First-principles data

An ultrathin sheet of ordered In$_{0.5}$Ga$_{0.5}$Se$_{0.5}$Te$_{0.5}$ (bilayer, parallel stacking, Se above a hollow site) was studied in HSE06@PBE, where its calculated direct band gap equals 0.766 eV.

Within HSE03, a sheet of CdCl2 (two layers, turned 180°, Cl over a deeper Cl) is found to have a calculated direct band gap of 4.926 eV.